Calculated properties

## β-Si3N4(0001) with 6.0 NH2 and 6.0 NH per nm², etch step (*N)SiF3 + MeOH(g) → *NH + SiF3(OCH3)(g) (MeOH breaking the last Si-N back bond; once the site has reacted with 2 HF; the site also has a dative bond), 1.50 nm² cell
r2SCAN+rVV10 results
remark: the reference surface relaxed to a lower form
calculated thin-slab energy gap before the reaction step, taking surface states into account: 4.06 eV
calculated thin-slab E<sub>gap</sub> incl. surface states after reaction and desorption of any volatile product: 3.72 eV

## W2C (space group P-31m), Mo migration by the vacancy mechanism, on W's site, paired with a vacancy of W, rich limits set by the pure elements or spontaneous vacancies, ignoring other compounds
PBEsol on r2SCAN geometries results
remark: the same calculation in r2SCAN missed its lab check; diffusion in real samples may be far faster
E<sub>a</sub> for diffusion, equilibrium c<sub>v</sub>, W-rich: 4.64 eV
E<sub>a</sub> for diffusion, equilibrium c<sub>v</sub>, C-rich: 4.54 eV

## 2H-WSe<sub>2</sub> (P63/mmc) with a substitutional N_Se density of 5.0×10²⁰ cm⁻³ (1.56% of the Se sublattice), bulk layered material, ordered neutral dopants, lattice constants fixed at pristine r2SCAN+rVV10 values, SOC neglected
TASK on r2SCAN+rVV10 geometries results
remark: not checked against measurements; its carriers are neither clearly free nor bound; the valence band edge is ill-defined
calculated mean in-gap impurity-band position ⟨E<sub>IB</sub>⟩ − E<sub>VBM</sub> (minority spin): 0.14 eV
calculated E<sub>bottom</sub>(in-gap impurity band, minority spin) − E<sub>VBM</sub>: 0.09 eV
calculated energy from the top of the valence band to the top of the minority-spin impurity band within the bandgap: 0.25 eV
fractional occupancy of the in-gap impurity band in the minority-spin channel: 10 %
fraction of the minority-spin in-gap impurity band localized on N: 12 %
total projected weight on N's neighbors of the in-gap impurity states in the minority spin channel: 15 %

## the reaction Ni(dmap)* → Ni* + dmap* on Ni(111), dmap: 1-dimethylamino-2-propoxide
r2SCAN+rVV10//rev-vdW-DF2 results
remark: this method puts whole depositions too far uphill
energy change of the surface reaction, each species adsorbed on its own: 0.21 eV